DFT results

Task: estimate the r²SCAN+rVV10 result for TbSn3Bi5 (space group P2/m) (spin-paired calculation).
Answer: V/N 31 Å3/atom